ScAgGe (P-62m), (10-10) surface, 9.8 Å film / DFT (PBE) (remark: doubtful: it includes the strain energy of another functional's geometry) / surface energy: 1.43 J/m²
CdHgS<sub>5</sub>Zn<sub>3</sub> (R3m), (11-20) surface plane, 3.9 Å slab / DFT (PBE) (remark: doubtful: it includes the strain energy of another functional's geometry) / surface energy: 0.29 J/m²
Pt3S2Se4 (C2/m), (010) surface, 5.6 Å film / DFT (PBEsol) / surface energy: 1.16 J/m²
BaF<sub>6</sub>Ge (R-3m), (11-20) surface plane, 7.5 Å slab / PBE+D3 / surface energy: 0.34 J/m²
ordered CdS<sub>0.5</sub>Se<sub>0.5</sub> (R-3m), (11-20) surface plane, 4.0 Å slab / PET-MAD-S 1.6 (machine-learned potential) / surface energy: 0.45 J/m²
MoSi<sub>6</sub>W<sub>2</sub> (C222), (001) surface plane, 19.8 Å slab / PET-OMat-S (machine-learned potential) / surface energy: 1.64 J/m²
MgZnO2 (P3m1), (11-20) surface, 6.5 Å film / DFT (r2SCAN) / surface energy: 1.34 J/m²
L10 NiCu (P4/mmm), (110) surface, 7.0 Å film / DFT (PBEsol) / surface energy: 2.23 J/m²
rock-salt ThN (Fm-3m), (001) surface, 10.2 Å film / MACE-MPA-0 (machine-learned potential) / surface energy: 1.04 J/m²
M'-O<sub>4</sub>TaY (P2/c), (010) surface plane, 16.3 Å slab / SevenNet-0+D3(BJ) (machine-learned potential) / surface energy: 0.95 J/m²
hexagonal close-packed La, (0001) surface plane, 6.0 Å slab / rev-vdW-DF2 (remark: doubtful: it includes the strain energy of another functional's geometry) / surface energy: 0.75 J/m²
WC-type NTa, (11-20) surface plane, 10.2 Å slab / MACE-MPA-0 (machine-learned potential) / surface energy: 2.66 J/m²
InGa4Sb5 (R3m), (11-20) surface, 6.7 Å film / PET-OMAD-S+D3(BJ) (machine-learned potential) / surface energy: 0.74 J/m²
CrMo<sub>3</sub>N<sub>4</sub> (P-6m2), (11-20) surface plane, 5.6 Å slab / DFT (r2SCAN) (remark: doubtful) / surface energy: 2.39 J/m²
B19 IrMo (Pmma), (100) surface plane, 11.1 Å slab / DFT (PBE) / surface energy: 2.53 J/m²
CuInSe<sub>2</sub> (P3m1), (11-20) surface plane, 8.1 Å slab / PET-MAD-S 1.6 (machine-learned potential) / surface energy: 0.33 J/m²